cubic MgO (Fm3̄m), point defect Ag_Mg, charge -1 by r2SCAN (remark: such values missed their lab check, which had only other elements; the frozen core may make Mg's shifts 10 to 20% too large) => average change in magnesium 2p binding energy from its perfect-crystal value for 9 atoms 3.0 Å from the defect center (initial-state approximation) -0.30 eV, average change in magnesium 2p binding energy from its perfect-crystal value for 2 atoms 4.3 Å from the defect center (initial-state approximation) -0.61 eV